First-principles data

Crystal; System; Method; Remark; Result
Mn impurity at the bcc Mo Σ5 (310)[001] symmetric tilt GB; substituting for Mo, 3.19 solute atoms per nm²; r2SCAN + Landauer transport; "this method missed its lab check on pure metals' clean boundaries; the functionals differ widely on the added resistance; what a magnetic solute adds depends strongly on the functional; the functionals differ on the solute's moment; may not be converged"; "Δγ_GB (specific resistance change from the clean GB) 0.151 fΩ m²; specific resistance 0.819 fΩ m²; average electron reflection coefficient 50.2 %; Landauer–Büttiker conductance per unit area 0.6122 ×10¹⁵ S/m²"
interstitial oxygen at an asymmetric 86° grain boundary in hexagonal close-packed ruthenium, boundary planes (8 -9 1 5)/(4 -3 -1 -15); site ranked 74 of 143 from the most stable by a learned potential, 0.97 solute atoms per nm²; LAK + Landauer transport; the same calculation in r2SCAN missed its lab check on pure metals' clean boundaries; "Δγ_GB (specific resistance change from the clean GB) 0.033 fΩ m²; specific resistance 0.855 fΩ m²; mean probability of electron backscattering into the (8 -9 1 5) grain for incidence from that grain 55.5 %; mean probability of electron backscattering into the (4 -3 -1 -15) grain for incidence from that grain 61.4 %; Landauer–Büttiker conductance per unit area 0.6832 ×10¹⁵ S/m²"